DFT results

At the r2SCAN+rVV10 level, CsCuPuS3 (space group Cmcm) shows an effective mass of electrons of 7.60 m₀. According to r²SCAN, AlFeNaH6 (space group P312, No. 149) has an effective mass of electrons of 1.10 m₀. At the r2SCAN+rVV10 level, LaGaTe2 (space group R-3m) shows an effective mass of electrons of 0.53 m₀. At the r²SCAN level, InTaP2O8 (space group C2/m, No. 12) shows an effective mass of electrons of 1.60 m₀. At the r2SCAN+U+rVV10 level, MnFr2I5 (space group I4mm, No. 107) shows an effective mass of electrons of 1.80 m₀. At the r²SCAN level, LaBaSi4N7 (space group P6_3mc, No. 186) shows an effective mass of electrons of 0.46 m₀. According to r2SCAN+U+rVV10, FrMnBr3 (space group P63/mmc) has an effective mass of electrons of 1.90 m₀. According to r2SCAN+rVV10, AgXeF9 (space group I4/m) has an effective mass of electrons of 20.00 m₀. At the r²SCAN level, Hf3Sc4O12 (space group P-1, No. 2) shows an effective mass of electrons of 3.30 m₀. According to r²SCAN, NaCu4As3O12 (space group C2/c, No. 15) has an effective mass of electrons of 13.00 m₀. According to r²SCAN, RuLuCa2O6 (space group C2/m, No. 12) has an effective mass of electrons of 0.95 m₀. At the r²SCAN level, PdBaF5 (space group P-1, No. 2) shows an effective mass of electrons of 3.70 m₀. At the r²SCAN level, V4MgS8 (space group F-43m, No. 216) shows an effective mass of electrons of 4.10 m₀. According to r²SCAN, ScGdO3 (space group R-3, No. 148) has an effective mass of electrons of 4.40 m₀. At the r2SCAN+U level, CeCm(PO4)2 (space group I-4m2) shows an effective mass of electrons of 27.00 m₀. At the r2SCAN+rVV10 level, BeIn2Po4 (space group I-4) shows an effective mass of electrons of 0.07 m₀. According to r²SCAN, Ni6Ba8N7 (space group C2/c, No. 15) has an effective mass of electrons of 3.80 m₀. According to r²SCAN, Pb2B2O5 (space group P1, No. 1) has an effective mass of electrons of 1.20 m₀. According to r2SCAN+rVV10, Cs3Bi7Se12 (space group Cm) has an effective mass of electrons of 0.28 m₀. At the r²SCAN level, Cd4Al6O12S (space group I-43m) shows an effective mass of electrons of 0.40 m₀. At the r2SCAN+U level, Mn2Cu2O7 (space group Fdd2, No. 43) shows an effective mass of electrons of 2.10 m₀. At the r²SCAN level, Nb2CaO6 (space group C2/m, No. 12) shows an effective mass of electrons of 1.30 m₀. At the r2SCAN+rVV10 level, ThSe2Br2 (space group C2/m, No. 12) shows an effective mass of electrons of 0.63 m₀. According to r2SCAN+rVV10, BaLaCuTeSe2 (space group Cmcm) has an effective mass of electrons of 0.65 m₀. According to r2SCAN+rVV10, TlAgTeCl6 (space group P312) has an effective mass of electrons of 1.20 m₀. At the r²SCAN level, Mg4SnS6 (space group Cc) shows an effective mass of electrons of 0.45 m₀. According to r²SCAN, NaV2O6H (space group C2/c) has an effective mass of electrons of 3.70 m₀. According to r2SCAN+U, MnCaAs2O7 (space group P2_1/c, No. 14) has an effective mass of electrons of 0.48 m₀. According to r2SCAN+rVV10, CdCs4Sb2Cl12 (space group R-3m, No. 166) has an effective mass of electrons of 0.56 m₀. According to r²SCAN, Tc2BaO8 (space group C2/m, No. 12) has an effective mass of electrons of 3.50 m₀. At the r2SCAN+rVV10 level, Mg2P2Se6 (space group C2/m) shows an effective mass of electrons of 0.61 m₀. At the r2SCAN+rVV10 level, Ag6TaNbTe8 (space group P-4m2) shows an effective mass of electrons of 1.20 m₀.